Formula; Space group; System; Functional; Result
NbTiVW; F-43m; pressurized to 1.5 GPa; GGA-PBEsol; lowest q = 0 optical phonon frequency ν_opt (minus sign if imaginary) 169.3 cm-1
Br3Cl3Cs2Pu; P1; -; GGA-PBEsol; K_0 12 GPa